DFT results

1. pentatitanium trisilicide (P6_3/mcm): GGA-PBEsol density 4.47 g/cm³, energy above competing phases -38 meV/atom, states at Fermi level 0.52 per eV per atom [expt.: density 4.32 g/cm³ (hexagonal, theoretical density)]